First-principles data

At the MGGAC level, rhombohedral S2 Sc3 (R-3m) (-4.5% biaxial strain in the (10-10) plane) (remark: doubtful: the average over energy may be far from the value at the Fermi level itself, and can even change the other way) shows a density of states within about 0.2 eV of the Fermi energy of 0.779 states/eV per atom.
According to DFT (LDA), tetragonal Co1 Fe4 Ni1 Pd2 (I4/mmm) (+1.2% biaxial strain in the (001) plane) has a density of states within about 0.2 eV of the Fermi energy of 0.874 states/eV per atom, a spin polarisation of the electronic states near the Fermi level of -38.80 %, a maximum site-projected spin moment of 2.652 μB, a magnetocrystalline anisotropy energy (positive for an easy axis) of 0.006 meV atom⁻¹, an E_MCA/V (easy axis positive) of 0.078 MJ/m³ and an orbital magnetic moment of the most magnetic element of 0.064 μB.
At the TPSS level, tetragonal Sc5 Sn1 Te4 (I4/m) shows a density of states within about 0.2 eV of the Fermi energy of 0.609 states/eV per atom.
At the DFT-HSE06 level, rhombohedral Ag1 Au2 In2 Sn1 (R3m) shows a density of states within about 0.2 eV of the Fermi energy of 0.314 states/eV per atom.
According to DFT (LDA), rhombohedral mercury monoxide (R3m) (on the lattice of CdO) has a density of states within about 0.2 eV of the Fermi energy of 0.121 states/eV per atom.
At the DFT-PBEsol level, Zr2TeSe (P-6m2) shows a density of states within about 0.2 eV of the Fermi energy of 0.354 states/eV per atom and an average Fermi velocity of 3.590 10⁵ m/s.
According to DFT-r2SCAN, tetragonal Cd2 Ge1 P4 Si1 (I-4) (on the lattice of Pb2GeSiP4) has a density of states within about 0.2 eV of the Fermi energy of 0.071 states/eV per atom.
At the DFT-PBEsol level, Nb4W2CoNi (R-3m) shows a density of states within about 0.2 eV of the Fermi energy of 0.880 states/eV per atom, a spin polarisation of the electronic states near the Fermi level of 17.68 % and a maximum site-projected spin moment of 1.006 μB.
At the EV93 level, Mg3Lu4Al (P4/mmm) (-1.2% biaxial strain in the (001) plane) shows a density of states within about 0.2 eV of the Fermi energy of 0.761 states/eV per atom.
At the OFR2 level, Hf2MoSe2Te4 (P3m1) shows a density of states within about 0.2 eV of the Fermi energy of 0.318 states/eV per atom.
According to OFR2, tetragonal Pb2 Ru1 (P4/mmm) has a density of states within about 0.2 eV of the Fermi energy of 0.539 states/eV per atom and an average Fermi velocity of 4.142 10⁵ m/s.
At the PBEsol+U+SOC level, tetragonal As2 Pd1 Y1 (P4/nmm) shows a density of states within about 0.2 eV of the Fermi energy of 0.733 states/eV per atom.
At the LAK level, rhombohedral Au2 Ga2 Hf1 Mg2 (R-3m) shows a density of states within about 0.2 eV of the Fermi energy of 0.343 states/eV per atom.
At the r2SCAN+rVV10 level, Mn3AlB4 (Pmmm) (+2% biaxial strain in the (001) plane, other dimensions held) shows a density of states within about 0.2 eV of the Fermi energy of 0.493 states/eV per atom, a spin polarisation of the electronic states near the Fermi level of -46.20 % and a maximum site-projected spin moment of 2.698 μB.
According to DFT-r2SCAN, ZrVSi (P-62m) (on the lattice of ZrTiSi) has a density of states within about 0.2 eV of the Fermi energy of 0.880 states/eV per atom, a spin polarisation of the electronic states near the Fermi level of -16.08 % and a maximum site-projected spin moment of 1.747 μB.
According to WC, tetragonal Au2 Ce1 Ga2 (I4/mmm) has a density of states within about 0.2 eV of the Fermi energy of 1.573 states/eV per atom, a spin polarisation of the electronic states near the Fermi level of 60.31 % and a maximum site-projected spin moment of 0.736 μB.